Computed values

crystal  space group  system  method  mean radial displacement of the defect's first coordination shell (positive outward) [Å]  largest atomic shift in the host crystal [Å]
MgZnO2  P-4m2  neutral Zn vacancy, 32-atom cell  DFT (PBEsol)  0.247  0.252
ordered Mg0.75Zn0.25O  No. 6  neutral oxygen vacancy defect (Vac_{O}) (site 3 of 4), 32-atom supercell  DFT (PBEsol)  0.009  0.027
ordered Sc0.75In0.25N  No. 166  neutral nitrogen vacancy defect (Vac_{N}) (next to 6 Sc), 32-atom supercell  DFT (PBEsol)  0.070  0.071
Ni4AuCuSn2  No. 166  neutral antisite gold on the nickel sublattice (Au_{Ni}) (next to 1 Au, 3 Cu, 6 Ni and 4 Sn), 32-atom supercell  r2SCAN meta-GGA  0.045  0.177
LiBiCl2Br2  No. 65  neutral lithium vacancy defect (Vac_{Li}), 24-atom supercell  PBE+D3(BJ)  0.095  0.165
TiGaAl  I41md  neutral Ti-on-Al antisite (next to 2 Al, 6 Ga and 4 Ti), 24-atom cell  DFT (PBEsol)  -0.002  0.079
BiSb3Se2Te4  No. 8  neutral antimony vacancy defect (Vac_{Sb}) (site 3 of 3), 30-atom supercell  PBE+D3(BJ)  -0.032  0.193
MgCdZn4O6  No. 156  neutral oxygen vacancy defect (Vac_{O}) (site 3 of 6), 36-atom supercell  r2SCAN meta-GGA  -0.199  0.331
tetragonal YOCl  -  neutral oxygen vacancy defect (Vac_{O}), 24-atom supercell  DFT (PBE)  0.028  0.040
ordered Hf0.5Zr0.5S1.5Se0.5  No. 156  neutral sulfur vacancy defect (Vac_{S}) (site 1 of 3), 24-atom supercell  r2SCAN+D3(BJ)  0.080  0.080
ordered Ga0.75Al0.25Sb  No. 6  neutral antisite gallium on the aluminum sublattice (Ga_{Al}) (site 2 of 2), 32-atom supercell  DFT (PBE)  -0.004  0.006
CoAg2Cu  No. 8  neutral copper vacancy defect (Vac_{Cu}) (next to 5 Ag, 2 Co and 5 Cu), 24-atom supercell  DFT (PBEsol)  -0.039  0.174
Hf2CN  R-3m  neutral Hf vacancy, 28-atom cell  DFT (PBEsol)  0.112  0.131
Y3Au3Sb4  No. 220  neutral antimony vacancy defect (Vac_{Sb}), 40-atom supercell  r2SCAN meta-GGA  -0.083  0.088
BiSbTe3  No. 1  neutral tellurium vacancy defect (Vac_{Te}) (site 9 of 9), 30-atom supercell  PBE+D3(BJ)  -0.180  0.392
InTe  No. 160  neutral indium vacancy defect (Vac_{In}) (site 1 of 2), biaxially strained by +1.2% in the (0001) plane, cell of 28 atoms  PBE+D3(BJ)  -0.735  1.338
Y2Sc2AlN5  R-3m  neutral Sc vacancy, 30-atom cell  DFT (PBEsol)  0.164  0.168
CaCl2-type GeO2  -  neutral oxygen vacancy defect (Vac_{O}), biaxially strained by -1% in the (100) plane, cell of 24 atoms  DFT (PBEsol)  -0.059  0.125
ordered ZrS1.5Se0.5  No. 156  neutral antisite selenium on the sulfur sublattice (Se_{S}) (site 3 of 3), 54-atom supercell  PBE+D3(BJ)  0.032  0.034
LiZn3  No. 194  neutral antisite zinc on the lithium sublattice (Zn_{Li}), 24-atom supercell  r2SCAN meta-GGA  0.015  0.036
hexagonal LaCl3  No. 176  neutral chlorine vacancy defect (Vac_{Cl}), 24-atom supercell  DFT (PBE)  0.097  0.203
ordered Hf0.5Ti0.5VO4  No. 35  neutral vanadium vacancy defect (Va_{V}) (site 1 of 2), 24-atom supercell  DFT (PBEsol)  0.156  0.308
In4GaAlN6  No. 156  neutral nitrogen vacancy defect (Vac_{N}) (site 2 of 6), 36-atom supercell  DFT-LDA  -0.104  0.150
Hf2ZrCN2  Imm2  neutral N-on-C antisite, 30-atom cell  DFT (PBE)  0.016  0.022